DFT results

| formula | space group | case | method | remark | result |
|---|---|---|---|---|---|
| Ti at the Σ7 (21-30)[0001] symmetric tilt grain boundary in hcp Ru | - | one solute atom per 0.61 nm² | r²SCAN | only its sign was checked against measurements; the host has moments that may be an artifact | Rice-Wang change in the work of separation per solute atom (negative if embrittling) (solute at its most stable site on either fracture surface) 0.05 eV; change in the work of separation per area (solute at its most stable site on either fracture surface) 0.01 J/m² |
| dried amorphous SiO2, with strained, exposed Si and 1.4 free OH per nm² | - | inhibitor layer of butanethiol (bound by BuSH → C4H9S* + H*, opening a bond of the surface), 1.45 nm² cell | optB88-vdW//r2SCAN+rVV10 | r2SCAN+rVV10 missed its lab check on layers' densities and losses; one more molecule would fit; one patch of a glass that a learned potential made; sensitive to the site; the slab has a lower form | saturation coverage (until sites run out or further molecules gain over 1.3 eV less than the first) 0.7 molecules per nm² |
| glassy InGaZnO4 | - | O atom (bonded to 3 Ga; 3.78 Å from the defect) at interstitial H (charge -1; as H on metal; nearest metals In at 2.1 Å, In at 2.1 Å, Zn at 2.7 Å, Ga at 2.7 Å and In at 2.7 Å) | r²SCAN | not checked against measurements; a learned potential made the glass; usually not the lowest form at this charge; without the cell's charged background, about 0.2 eV higher per unit of positive charge; with the core hole its sign may differ | initial-state O 1s binding-energy shift (relative to its element's mean in the defect-free film) 0.01 eV; initial-state O 1s binding-energy shift (relative to the same atom without the defect) -0.07 eV |
| monoclinic HfO2 | P21/c | interstitial Fe, charge -1, spin 1/2, about C1 symmetry, nucleus: Hf with 7 O at 2.08 to 2.28 Å and 1 Fe at 2.74 Å, 2.74 Å from the atom with the most spin | PBEsol on HSE06 geometries | hardly checked against measurements for such a metal; the orbital term is left out, and may be large; the isotropic part lacks core polarization | isotropic ¹⁷⁷Hf hyperfine coupling a -5.10 MHz; axial ¹⁷⁷Hf hyperfine coupling b (A∥ = a + 2b) -1.32 MHz |
| diamond cubic Si | Fd-3m | interstitial Ti, charge +1, spin 3/2, about Td symmetry, nucleus: Si with 4 Si at 2.33 to 2.36 Å, 4.8 Å from the atom with the most spin, mean of 4 alike | PBEsol on HSE06 geometries | - | net spin on the atom (in its Voronoi cell) 0.017 electrons |